Simulation summary

Task: estimate the r²SCAN-D4//rev-vdW-DF2 result for gaseous Ga2(C6H14NO)2(Me)4 in the saturated vapor over solid Ga2(C6H14NO)2(Me)4 (C6H14NO has SMILES CC(C)N([O-])C(C)C) (molecular crystal, space group P-1, 1 formula unit per primitive cell, hypothetical packing copied from the Al analogue) (remark: the same calculation in rev-vdW-DF2 missed its lab check on differences between like compounds; melting and decomposition are ignored; this method overstates metal-organics' vapor pressures, on average over tenfold).
Answer: mole fraction at the temperature giving a vapor pressure of 1 Torr 1

Task: estimate the r²SCAN+rVV10//rev-vdW-DF2 result for gaseous GaC7H10N in the saturated vapor over solid Ga2(C5H4N)2(Me)4 (C5H4N has SMILES [c-]1ccccn1) (molecular crystal, space group C2/c, 4 formula units per primitive cell, an ordered model of a disordered crystal) (remark: the same calculation in rev-vdW-DF2 missed its lab check on differences between like compounds; melting and decomposition are ignored).
Answer: mole fraction at the temperature giving a vapor pressure of 1 Torr 1.4e-06